Computed values

When the (110) facet of L10 FeNi in #123 (8.7 Å slab) is calculated with DFT-PBE, the electronic density of states near the Fermi level (within about 0.2 eV) is 0.849 states/eV per atom, the spin polarization near the Fermi level is -62.08 % and the max. atomic spin moment ms is 2.942 μ_B.

We ran DFT-PBE on the (001) facet of tetragonal N3 Nb1 Ti2 in #139 (19.4 Å slab) and found that its electronic density of states near the Fermi level (within about 0.2 eV) is 0.448 states/eV per atom.

When the (010) facet of orthorhombic Pt3 Sc2 Si2 in #55 (8.7 Å slab) is calculated with DFT-PBEsol, the electronic density of states near the Fermi level (within about 0.2 eV) is 0.485 states/eV per atom.

We ran DFT (LDA) on the (101) facet of ε-TiH₂ (7.6 Å slab) and found that its electronic density of states near the Fermi level (within about 0.2 eV) is 0.533 states/eV per atom.